| crystal | space group | theory | G-modulus [GPa] | Young's modulus [GPa] |
|---|---|---|---|---|
| Mo2Zr2C3As | P63/mmc | PBEsol | 152 | 377 |
| TiMoC (titanium molybdenum carbide) | P4/nmm | r2SCAN | 134 | 339 |
| AlW6N9 (aluminum tungsten nitride) | P63/mcm | r2SCAN | 148 | 374 |
| K2BiNbO6 (potassium bismuth niobium oxide) | Pmc21 | r2SCAN | 73 | 180 |